First-principles data

Q: What does PET-MAD-S 1.6 (machine-learned potential) give for the (010) surface plane of Sc₃AlN₄ in P2₁/m (7.7 Å thick layer)?
A: The surface formation energy is 3.0 J m⁻².

Q: What does r2SCAN give for the (010) surface plane of SiSn in Imm2 (3.7 Å layer with hydrogen surface passivation)?
A: The CBM depth below vacuum is 3.2 eV.

Task: estimate the PBEsol result for the (001) surface plane of LiGe in I4₁/amd (11.4 Å thick layer).
Answer: average nearest-neighbor distance 2.686 angstrom, height difference between the highest and lowest nuclei in the film 9.970 angstrom and minimum interatomic distance 2.624 angstrom

Task: estimate the BLYP result for Cr at the Ir position (Cr_{Ir}) in rutile IrO₂ (1/8 substitution).
Answer: electronic density of states near the Fermi level (within about 0.4 eV) 0.448 states/eV per atom, spin polarisation near the Fermi level 7.07 % and maximum local spin moment 2.142 Bohr magnetons

Task: estimate the SCAN result for Hg₂TeS in P4̄m2 (remark: doubtful: it includes the strain energy of another functional's geometry).
Answer: energy of mixing ΔE_mix (reference states: HgTe and HgS, both in space group F4̄3m) 30.57 meV atom⁻¹

Q: What does rev-vdW-DF2 give for a two-dimensional structure of orthorhombic GeS in Pnma (2 ML)?
A: The average nearest-neighbor distance is 2.436 angstrom, the thickness between the outermost atoms is 7.880 angstrom and the mean layer spacing is 5.252 angstrom.

Q: What does r2SCAN+D3(BJ)-ATM give for TiMo7N8 in P3m1?
A: The electronic density of states near the Fermi level (within about 0.4 eV) is 0.438 states/eV per atom.

Q: What does PBE give for ZnSiO₃ in C2/m (remark: doubtful: it includes the strain energy of another functional's geometry)?
A: The E_form is -2.0 eV/atom.
In the lab, ZnSiO3 (phase not stated) shows a formation enthalpy of -2.612 eV/atom (298 K).

Task: estimate the PBE result for the (110) surface of In in Im-3m (15.8 Å film).
Answer: electronic density of states near the Fermi level (within about 0.2 eV) 0.517 states/eV per atom

Task: estimate the TPSS result for YRe₂SiC in Cmcm.
Answer: electronic density of states near the Fermi level (within about 0.4 eV) 0.479 states/eV per atom

Q: What does WC give for N substituting for O in rutile HfO2 in P42/mnm (1 in 16)?
A: The net spin magnetisation per cell is 1 Bohr magnetons and the maximum local spin moment is 0.770 Bohr magnetons.

Q: What does PBE give for ilmenite-type ZnTiO3 in R-3 (remark: doubtful: it includes the strain energy of another functional's geometry)?
A: The E_form is -2.4 eV/atom.
Experimentally, it has a formation enthalpy of -309.1 kcal/mol (298 K).

Q: What does PET-MAD-S 1.6 (machine-learned potential) give for HgZnF₄ in Cmmm?
A: The E_form is -2.1 eV/atom.

Task: estimate the r2SCAN+rVV10 result for the (101̄0) surface plane of MgZnSe₂ in R3̄m (5.5 Å thick layer).
Answer: CBM depth below vacuum 4.0 eV

Q: What does MACE-MPA-0 (machine-learned potential) give for CdZnO2 in P3m1?
A: The average volume per atom is 15 A^3/atom.

Task: estimate the PET-OMat-S (machine-learned potential) result for a neutral Zn vacancy in Mg4ZnO5 in R-3m (40-atom cell, from the pure elements).
Answer: defect formation energy 4.7 eV